DFT results

* gas-phase reaction Si(NH2)(NMe2)3 → Si(NH2)(NMe2)2 + NMe2: a collision-limit estimate on r²SCAN-D4//PBE0-D3(BJ) (remark: not checked against measurements) log10 of an upper bound on the high-pressure rate constant in s⁻¹ (200 °C) -20.1, log10 of an upper bound on the high-pressure rate constant in s⁻¹ (300 °C) -13.0, log10 of an upper bound on the high-pressure rate constant in s⁻¹ (400 °C) -8.0
* reaction H2O + Nb(O)(OH)2(ONb(O)(OH)2) → 2 Nb(O)(OH)3 in aqueous solution, pure water as a continuum only, non-dissociated solutes at 1 mol/L: PBE0-D3(BJ)/SMD//B3LYP-D4 (remark: checked against only a few measurements) Gibbs energy of reaction at 25 °C 6.9 kJ/mol
* Ge-doped, O-deficient polar orthorhombic Pca2_1 ZrO2 with Ge on 6.25% of cation sites and uncompensated vacancies on 3.12% of O sites, fully relaxed, single Zr30Ge2O62 SQS: DFT-PBEsol (remark: not checked against measurements) Hill bulk modulus 163 GPa, Hill shear modulus 89 GPa
* gaseous InBr3(py), name: tribromo(pyridine)indium: ωB97M-V//ωB97X-D3(BJ) C 2p share of the extra electron's orbital in the relaxed anion 73 %, N 2p share of the extra electron's orbital in the relaxed anion 23 %, root-mean-square radius of the extra electron's orbital in the relaxed anion 2.0 Å
* Ge–O bond cleavage in GeF3-OGe(OH)3 (a cluster model of GeO2) by HF2⁻ in aqueous solution, with 3 extra explicit water molecules and 1 M etchant, via an associative route: LC-ωPBE-D3(BJ)/SMD//B3LYP-D4 (remark: this method missed its lab check) Gibbs energy of the reactant complex relative to the separated reactants (25 °C) 21.7 kJ/mol, Gibbs energy of the first intermediate relative to the separated reactants (adduct, 25 °C) -48.6 kJ/mol, Gibbs energy of the second transition state relative to the separated reactants (Ge-O forms, 25 °C) -41.6 kJ/mol, Gibbs energy of the second intermediate relative to the separated reactants (adduct, 25 °C) -71.4 kJ/mol, Gibbs energy of the third transition state relative to the separated reactants (Ge-O breaks and 3 H transfers, 25 °C) -36.0 kJ/mol, Gibbs energy of the product complex relative to the separated reactants (25 °C) -89.0 kJ/mol
* amorphous In-Ga oxide (In:Ga = 1:1), O atom (bonded to 2 In and 1 Ga at 1.84 to 2.13 Å), defect-free, quenched sample 1: r²SCAN with semicore states (remark: such values missed their lab check; a learned potential made the glass) quadrupole coupling C_Q of ¹⁷O 5.58 MHz
* Cu2O(100) with 5.6 bridging OH per nm² (a model of copper's native oxide), tetraisopropoxohafnium adsorbed, 1.43 nm² cell: transition-state theory on r²SCAN+rVV10 (remark: not checked against measurements; crowded by its periodic images; includes a rearrangement of the surface) Arrhenius activation energy of molecular desorption (250 °C) 1.87 eV, log10 of the prefactor of molecular desorption in s⁻¹ (250 °C) 22.6, log10 of the rate constant of molecular desorption in s⁻¹ (150 °C) 0.3, log10 of the rate constant of molecular desorption in s⁻¹ (250 °C) 4.6, log10 of the rate constant of molecular desorption in s⁻¹ (350 °C) 7.4, log10 of the rate constant of molecular desorption in s⁻¹ (450 °C) 9.5
* zinc blende AlN with Ca on 8.33% of the cation sites and O on 8.33% of the anion sites, stress-free, one quasi-random Al44Ca4N44O4 cell: DFT (r2SCAN) (remark: not checked against measurements) lattice constant a 4.430 Å